Calculated properties

HSE gives the (100) surface of LiBaGaP2 [C2/m] (21.6 Å film) a calculated direct gap E$_{g}$,dir of 1.212 eV.

DFT-LDA predicts that the (11-20) surface of KO3Br [R3m] (8.9 Å film) has a calculated direct gap E$_{g}$,dir of 3.596 eV.

GGA-PBEsol predicts that the (100) surface of Cs2YbCl4 [I4/mmm] (5.3 Å film) has a calculated direct gap E$_{g}$,dir of 0.625 eV.

DFT-LDA gives the (11-20) surface of InAl2BAs4 [R3m] (7.9 Å film) a calculated direct gap E$_{g}$,dir of 1.158 eV.

HSE12s gives the (100) surface of Cs2RbI3 [Immm] (5.3 Å film) a calculated direct gap E$_{g}$,dir of 4.601 eV.

HSEsol gives a 2D sheet of molybdenum rhenium sulfide (MoReS$_{4}$) [Pm, monoclinic] (layer count 1) a calculated direct gap E$_{g}$,dir of 1.275 eV and a hole effective mass (harmonic mean over directions) of 0.993 m₀.

HSE gives the Po2 Rb3 Se2 Ta1(110) surface [Fmm2, orthorhombic] (8.5 Å thin film) a calculated direct gap E$_{g}$,dir of 2.397 eV.

BEEF-vdW gives the Br4 I2 Rb2 Te1(101) surface [I4/m, tetragonal] (12.7 Å thin film) a calculated direct gap E$_{g}$,dir of 2.140 eV.

GGA-PBEsol gives the (100) surface plane of francium gallium phosphide (FrGaP) [Immm, orthorhombic] (3.9 Å thin film) a calculated direct gap E$_{g}$,dir of 1.466 eV.

r²SCAN predicts that the (11-20) surface of RbZnP [P63/mmc] (8.1 Å film) has a calculated direct gap E$_{g}$,dir of 1.699 eV.

HISS gives the (010) surface plane of barium silver bismuth telluride (BaAgBiTe$_{3}$) [P2$_{1}$/m, monoclinic] (6.8 Å thin film) a calculated direct gap E$_{g}$,dir of 1.531 eV.

r²SCAN predicts that H2 Sr2 Te1 [I4/mmm, tetragonal] has a calculated direct gap E$_{g}$,dir of 2.275 eV.